First-principles data

When Y8Ge3SeS4 (space group #166) is calculated with r2SCAN meta-GGA, the mean Y Bader volume is 15.8 Å^3, the mean Ge Bader volume is 33.3 Å^3, the mean Se Bader volume is 31.2 Å^3 and the mean S Bader volume is 29.1 Å^3.